Within r²SCAN, trigonal VTi2Si3C6 (P3m1, no. 156) (ε_[11-20] = -1%, uniaxial) is found to have a volume per atom of 11.4 Å^3/atom. In2Hf3N4 (P-3m1) was studied in HSE, where its computed band gap equals 0.00 eV. orthorhombic Nb3SnC (Cmcm, no. 63) was studied in r²SCAN, where its density equals 8.337 g/cm^3, its mean nearest-neighbour (NN) spacing equals 2.331 Å, its lattice parameter a equals 3.307 Å, its lattice parameter b equals 11.44 Å, its cell parameter along the c axis equals 8.623 Å and its avg. NN distance at the Sn site (8 neighbors) equals 2.888 Å. cubic MnPt2Sn (Fm-3m, no. 225) was studied in PET-OMat-S (machine-learned potential) (remark: doubtful: the cell is unstable against strain in DFT), where its C11 equals 111.8 GPa, its C12 equals 162.5 GPa and its C44 equals 52.22 GPa. Within LDA, monoclinic MnIrO4 (P2/m, no. 10) ((100) plane strained biaxially by +1%) is found to have a total magnetic moment per atom of 0.39 μB/atom. Within GGA-PBEsol, AlAsSSe3 (P1) is found to have a computed band gap of 0.54 eV. monoclinic P2SSe2 (C2/m, no. 12) (under 0.5 GPa pressure) was studied in r2SCAN+rVV10, where its hole effective mass (harmonic mean over directions) equals 0.276 m₀. tetragonal Ge2Cu3ZnO6 (P4mm, no. 99) was studied in HSE (remark: doubtful), where its highest spin magnetic moment among all atomic sites equals 0.761 μB.